First-principles data

r2SCAN run on rhombohedral BiBeHf (space group R-3m) finished: heat of formation = -0.15 eV/atom
r2SCAN run on Ba2Mg3Si2N6 (space group C2/m), no spin finished: ρ = 4.31 g/cc, cohesive energy (E_coh) = 4.74 eV/atom